4Ha-NbSe2
functional: GFN1-xTB (tight binding)
average DOS within approximately ±0.4 eV of the Fermi level: 1.056 states/eV per atom

VNi7 in P-6m2, hexagonal
functional: optB86b-vdW
average DOS within approximately ±0.4 eV of the Fermi level: 1.601 states/eV per atom

ScTe in P63/mmc, hexagonal, substitutional Sn on the Sc site, 25% Sn
functional: HISS
average DOS within approximately ±0.4 eV of the Fermi level: 0.434 states/eV per atom

PtIn2 in Fm-3m, Ta substituting for In, 12.5% Ta
functional: MS2
remark: doubtful: the k-mesh, or the interpolation on it, may be too coarse
average DOS within approximately ±0.4 eV of the Fermi level: 0.388 states/eV per atom

Ca4Ir in I41/amd, tetragonal, substitutional Ni on the Ir site, 1 in 6
functional: r2SCAN
average DOS within approximately ±0.4 eV of the Fermi level: 0.595 states/eV per atom

TiMnRuSi in F-43m, cubic, neutral Ru antisite on the Ti site, 32-atom cell
functional: r2SCAN
average DOS within approximately ±0.4 eV of the Fermi level: 0.444 states/eV per atom
spin polarisation near the Fermi level: -79.11 %
net magnetic moment of the simulation cell (spin only): 7.969 μ_B
maximum spin magnetic moment on a single atom: 1.846 μ_B

PtPdNi4 in F-43m, cubic, neutral missing Ni atom, 24-atom cell
functional: PBEsol
average DOS within approximately ±0.4 eV of the Fermi level: 1.670 states/eV per atom
spin polarisation near the Fermi level: -57.75 %
net magnetic moment of the simulation cell (spin only): 12.26 μ_B
maximum spin magnetic moment on a single atom: 0.750 μ_B

Sc2Rh6B in Fm-3m, cubic, neutral Rh antisite on the Sc site, 36-atom cell
functional: r2SCAN
average DOS within approximately ±0.4 eV of the Fermi level: 0.767 states/eV per atom